Simulation summary

According to r²SCAN+D3(BJ), a sheet of 1T-HfSe2 (space group P-3m1) (2 layers) has a cleavage energy of 0.4 J/m2.
According to GGA-PBEsol, neutral Pd on the Ni site in cubic In$_{2}$NiPd (space group Fm$\bar{3}$m) (calculated in a cell of 32 atoms) has a density of states within about 0.4 eV of the Fermi level of 0.424 states/eV per atom.
At the Hartree-Fock level, CsMnBr3 (space group P63/mmc) (remark: not the ground state) shows a magnetic moment of 1.0 μB/atom.
According to DSH, a neutral I vacancy (site 1 of 2) in AgI (space group P63mc) (32-atom cell) has a calculated gap between filled and empty levels of 0.000 eV.
At the r²SCAN+SOC level, the tetragonal Ga$_{2}$Rh$_{3}$V (110) surface (space group P4/mmm) (film thickness 8.0 Å) (remark: doubtful: it includes the strain energy of another functional's geometry) shows a surface energy of 1.8 J/m2.
According to GGA-PBEsol, tetragonal Sn$_{5}$AuP$_{4}$ (space group I4/mmm) has a lowest optical phonon at the zone centre (negative if imaginary) of 37.36 cm⁻¹.
At the GGA-PBEsol level, the (101) surface of FeBi2 (space group I4/mcm) (10.9 Å film) (remark: doubtful: the result may have an error that comes from the set-up or the analysis) shows a largest spin moment on one atom of 2.497 μB.
According to PET-MAD-S 1.6 (machine-learned potential), Pd-site Bi (site 3 of 4) in rhombohedral Pd$_{20}$Te$_{7}$ (space group R$\bar{3}$) (1-in-20 replacement) has a substitution energy of 1.1 eV.
According to GGA-PBEsol, the (11-20) surface of Mg2Cd2S3Te (space group R3m) (4.2 Å film) has a surface energy of 0.3 J/m2.
According to GGA-PBEsol, a neutral Zr vacancy (12-fold site) in Sc3ZrO (space group Cm) (30-atom cell, from the pure elements) has a formation energy of 2.2 eV.
According to GGA-PBEsol, Mn-site Cu in tetragonal Ga$_{2}$Pt$_{2}$FeMnTi$_{2}$ (space group P$\bar{4}$m2) (1-in-4 replacement) has a lattice constant a of 4.253 Å, a lattice constant c of 6.009 Å, a mean distance from the doped site to its 8 nearest neighbours of 2.625 Å and a change in volume per atom of 0.708 %.
According to PET-MAD-S 1.6+D3(BJ) (machine-learned potential), the tetragonal Al$_{2}$CuAgS$_{4}$ (100) surface (space group I$\bar{4}$2m) (film thickness 8.0 Å) has a surface energy of 1.4 J/m2.